Q: What does PBEsol ΔSCF on r²SCAN+rVV10 geometries give for a Ru atom (in HO4Ru; bonded to 4 O) of reacted RuO4 (turned into HO4Ru (with H from the slab, on Ge)) on Ge(100)-(2×1) with every dimer capped by one OH and one H, the OH groups aligned on one side of the row (coverage 0.78 × 10¹⁴ cm⁻²) (remark: not checked against measurements; other products may be lower; less sure, as electrons probably drifted into a level that the hole pulls down; less sure for a transition metal in a compound)?
A: The Ru 3d5/2 BE shift from Ru with 4 bonded O neighbors in RuO$_{4}$ vapor is -8.03 eV.